DFT results

tetragonal pentamolybdenum trisilicide (I4/mcm) | r²SCAN | density 8.23 g/cm³ | energy above competing phases -28 meV/atom | cohesive energy 5.67 eV/atom | states at Fermi level 0.50 per eV per atom [lab value: density 8.2 g/cm³ (D8m)]
willemite-type zinc germanate | MPB, on r2SCAN with the gap of HSE06 | shortest wavelength at which a waveguide's dispersion is anomalous 746 nm
lithium magnesium germanate (Pc) | strained cells' levels (r2SCAN, without spin-orbit coupling) | holes' deformation potential 2.4 eV
SrSb₃O₇ (Pnma) | r²SCAN | shear modulus 23 GPa | Young's modulus 59 GPa
Cu₂ZnGeTe₂S₂ (C2) | r²SCAN | electronic permittivity 11.79 | lowest optical vibration at Γ 66 cm⁻¹ | highest vibration at Γ, with the longitudinal shift 341 cm⁻¹ | largest principal static permittivity 15.1
MgBe2Te3 (Cc) | an optimally tuned hybrid (PBE-based) | tuned share of exact exchange at short range 41.3 % | spread of the Wannier function that it's tuned on 2.82 Å²
cadmium thiogallate (CdGa₂S₄) | ensemble Monte Carlo (on r2SCAN's valleys corrected by HSE06) | fall of the electrons' velocity between the field of its maximum and twice that field 26 % | maximum drift velocity of electrons 1.695 10⁷ cm/s | field at which electrons reach 90% of their maximum velocity 67 kV/cm | electron mobility along the field by Monte Carlo 330 cm²/(V s) | field at the electrons' peak velocity 89 kV/cm | mean energy of electrons at 100 kV/cm 0.416 eV
KTaWO6 (Ima2), (011) surface | r²SCAN | surface energy 0.66 J/m²
calcium-ferrite-type CaCo₂O₄ | r²SCAN | lattice thermal conductivity in its best direction at 300 K by the Boltzmann equation in r2SCAN 49.51 W/(m K)
beta-barium orthotitanate | r²SCAN | density 5.16 g/cm³ | energy above competing phases -22 meV/atom | cohesive energy 6.15 eV/atom [lab value: density 5.3 g/cm³ (pycnometric)]
kawazulite (Bi₂Te₂Se) | r²SCAN | density 7.24 g/cm³ | energy above competing phases -11 meV/atom | cohesive energy 2.67 eV/atom [lab value: density 8.08 g/cm³ (kawazulite, calculated from X-ray cell)]
BaW₂O₆ (C2/m) | Meep, on r2SCAN with the gap of HSE06 | wire-grid extinction ratio at 365 nm 3.9 dB | wire-grid transmittance at 365 nm 85 %
(112)-oriented famatinite Cu₃SbS₄ surface (I4̄2m) | r²SCAN | surface energy 0.33 J/m²
CaCd₂S₃ (Imm2) | r2SCAN+rVV10 | bulk modulus 55 GPa
Cd₄BeTe₅ (Imm2) | HSE | calculated least direct gap 1.83 eV
CaPt2Ge2 (P4/nmm) | r²SCAN | highest vibration at Γ, without the longitudinal shift 233 cm⁻¹ | lowest optical vibration 43 cm⁻¹ | frequency of Ca in step with its own copies 147.4 cm⁻¹
Co2FeAl (Fm-3m), (210) surface | r²SCAN | work function 4.31 eV
(101̄1)-oriented Sr₅Al₆ surface (P6̄m2) | r²SCAN | surface energy 0.76 J/m²
V₆MnGa (Pm3̄) | r²SCAN | density 6.77 g/cm³ | energy above competing phases 27 meV/atom | cohesive energy 4.42 eV/atom | states at Fermi level 0.55 per eV per atom
Zr4AlGe (I422) | r²SCAN | volume 20.5 Å³ per atom
Cu2O3 (R-3c) | r2SCAN+U | free path beyond which half of the heat is carried at 300 K by the Boltzmann equation in r2SCAN+U 95.6 nm | share of the heat-carrying phonons' scattering that is by four-phonon collisions at 300 K by the Boltzmann equation in r2SCAN+U 2.6 %
Cu2Zn3(PO4)4 (P1) | r2SCAN+U | density 4.08 g/cm³ | energy above competing phases 105 meV/atom
Zn₅In₂S₈ (I4̄m2) | derived from AMSET without the carriers' screening of phonons (r2SCAN's bands fitted to HSE06's, with spin-orbit coupling), and from the phonons' Boltzmann equation (r2SCAN) | peak figure of merit with holes at 900 K for the lattice scaled from 300 K 0.199
Rb₃Se₂S (P6̄2m) | r2SCAN+rVV10 | formation energy -1.10 eV per atom
Li2ZnGeO4 (Pc) | HSE06, of the electrons alone, at long wavelengths | birefringence 0.026 | refractive index 1.717
GdCu6O8I (Fm-3m), temperature: 300, mass of: I, mass: 260.0 | Boltzmann equation in r2SCAN+U, with I's mass set to 260 | mean width of the phonons, as a share of their frequency, at 300 K by the Boltzmann equation in r2SCAN+U, with one element's mass changed 1.20 % | share of the lattice thermal conductivity that is tunnelling between modes at 300 K by the Boltzmann equation in r2SCAN+U, with one element's mass changed 4.00 % | share of the heat-carrying phonons' scattering that is by four-phonon collisions at 300 K by the Boltzmann equation in r2SCAN+U, with one element's mass changed 5.0 % | free path beyond which half of the heat is carried at 300 K by the Boltzmann equation in r2SCAN+U, with one element's mass changed 40.3 nm
zinc-blende BePo (F-43m), temperature: 600, bands: hse06, carriers: holes, doping: 19 | AMSET without the carriers' screening of phonons (r2SCAN's bands fitted to HSE06's, without spin-orbit coupling) | mobility of holes at 600 K by AMSET 112 cm²/(V s) | mobility of holes at 600 K by AMSET along the second-best axis 112 cm²/(V s) | share of polar phonons in the pure crystal's scattering of holes at 600 K 71 % | rate at which polar phonons scatter holes in the pure crystal at 600 K 30.2 per ps | mobility with 10¹⁹ holes per cm³ at 600 K by AMSET 62 cm²/(V s) | conductivity with 10¹⁹ holes per cm³ at 600 K by AMSET 100 S/cm
PbCd6O8 (Fm-3m), (211) surface | r²SCAN | surface energy 1.25 J/m²
Ag4TeSe5 (P1), temperature: 300 | Boltzmann equation in r2SCAN | mean width of the phonons, as a share of their frequency, at 300 K by the Boltzmann equation in r2SCAN 15.00 %
ordered Cd₀.₂Zn₀.₈Te₀.₈S₀.₂ (Imm2) | HSE | calculated band gap 2.02 eV
Ru₃Rh₅ (Pmm2) | r²SCAN | density 12.44 g/cm³ | energy above competing phases 19 meV/atom | cohesive energy 5.73 eV/atom | states at Fermi level 1.12 per eV per atom
SrMgCr(PO4)2 (P-1) | r²SCAN | net magnetic moment 0.00 μB per atom